Computed values

At the r²SCAN ΔSCF on r²SCAN+rVV10 geometries level, a surface Co atom (bonded to 7 Si, and to C of the adsorbate; 0.6 Å below the adsorbate-free surface's top heavy atom) beside intact adsorbed COS on uncovered (111) face of CoSi2 with a terminal silicon–cobalt–silicon trilayer (adsorption density 0.91 nm⁻²) (remark: its lab check passed, but had no case like this; at best metastable, as a reacted form is lower) shows a core-level Co 2p3/2 binding-energy shift (relative to the substrate's own line) of 0.35 eV, an initial-state part of the Co 2p3/2 shift (relative to the substrate's own line) of 0.37 eV and a final-state (screening) part of the Co 2p3/2 shift (relative to the substrate's own line) of -0.02 eV.
According to RPBE ΔSCF on r²SCAN+rVV10 geometries, a surface Co atom (bonded to 9 Co, and to Mo of the adsorbate; 0.1 Å below the adsorbate-free surface's top heavy atom) beside the adsorbed product of the step MoO2Cl2 → MoOCl2* + O* on bare Co(0001) (coverage 1.19 per nm²) (remark: its lab check passed, but had no case like this; the product may have lower forms; about the mean of a spin-split line) has a core-level Co 2p3/2 binding-energy shift (relative to the substrate's own line) of 0.33 eV.
According to RPBE ΔSCF on r²SCAN+rVV10 geometries, a Co atom (in C10H9Co2O4; bonded to 4 C and Co, and to 2 Al and Ru of the surface) of reacted dicobalt hexacarbonyl tert-butylacetylene (split into C10H9Co2O4 (on Al and Ru), 2 × CO (on Ru) and H (on Ru)) on bare RuAl(110) surface (adsorption density 1.00 nm⁻²) (remark: not checked against measurements; other products may be lower; less sure for a transition metal in a compound) has a core-level Co 2p3/2 binding-energy shift (relative to Co bonded to 5 C and Co in gaseous CCTBA, after adding the adsorbate-free surface's work function) of -2.71 eV.
At the RPBE ΔSCF on r²SCAN+rVV10 geometries level, a Co atom (bonded to 7 C, and to 3 Mo of the surface) of intact adsorbed CoCp(CO)2 on bare Mo(110) (coverage 0.89 per nm²) (remark: not checked against measurements; less sure for a transition metal in a compound) shows a core-level Co 2p3/2 binding-energy shift (relative to Co bonded to 7 C in gaseous CoCp(CO)2, after adding the adsorbate-free surface's work function) of -2.68 eV.
According to r²SCAN ΔSCF on r²SCAN+rVV10 geometries, a Co atom (in C10H10Co2O4; bonded to 5 C and Co) of reacted dicobalt hexacarbonyl tert-butylacetylene (split into C10H10Co2O4 (on Ir), CO (on Ir and O) and CO2 (with O from the slab, with no bond to the surface)) on Ir(111) with one fcc-bound O atom per four top-layer Ir atoms (2×2 periodicity) (adsorption density 0.98 nm⁻²) (remark: not checked against measurements; other products may be lower; less sure for a transition metal in a compound) has a core-level Co 2p3/2 binding-energy shift (relative to Co bonded to 5 C and Co in gaseous CCTBA, after adding the adsorbate-free surface's work function) of -2.23 eV, an initial-state part of the Co 2p3/2 shift (relative to Co bonded to 5 C and Co in gaseous CCTBA, after adding the adsorbate-free surface's work function) of 0.17 eV and a final-state (screening) part of the Co 2p3/2 shift (relative to Co bonded to 5 C and Co in gaseous CCTBA, after adding the adsorbate-free surface's work function) of -2.40 eV.
According to r²SCAN ΔSCF on r²SCAN+rVV10 geometries, a Co atom (in a molecule with no bond to the surface; bonded to 5 C and Co; one of 2 alike) of intact adsorbed dicobalt hexacarbonyl tert-butylacetylene on amorphous SiO2 with 4.1 Si-CH3 per nm² (coverage 0.69 per nm²) (remark: not checked against measurements; one small patch, and a learned potential made the glass; less sure for a transition metal in a compound) has a core-level Co 2p3/2 binding-energy shift (relative to Co bonded to 5 C and Co in gaseous CCTBA) of -0.92 eV, an initial-state part of the Co 2p3/2 shift (relative to Co bonded to 5 C and Co in gaseous CCTBA) of -0.38 eV and a final-state (screening) part of the Co 2p3/2 shift (relative to Co bonded to 5 C and Co in gaseous CCTBA) of -0.54 eV.
According to RPBE ΔSCF on r²SCAN+rVV10 geometries, a Co atom (bonded to 7 C, and to Rh of the surface) of intact adsorbed CoCp(CO)2 on uncovered (111) face of rhodium (adsorption density 1.01 nm⁻²) (remark: not checked against measurements; at best metastable, as a reacted form is lower; less sure for a transition metal in a compound) has a core-level Co 2p3/2 binding-energy shift (relative to Co bonded to 7 C in gaseous CoCp(CO)2, after adding the adsorbate-free surface's work function) of -2.59 eV.
At the RPBE ΔSCF on r²SCAN+rVV10 geometries level, a Co atom (bonded to 7 C, and to Cu of the surface) of intact adsorbed CoCp(CO)2 on uncovered (111) face of copper (adsorption density 1.14 nm⁻²) (remark: not checked against measurements; less sure for a transition metal in a compound) shows a core-level Co 2p3/2 binding-energy shift (relative to Co bonded to 7 C in gaseous CoCp(CO)2, after adding the adsorbate-free surface's work function) of -2.60 eV.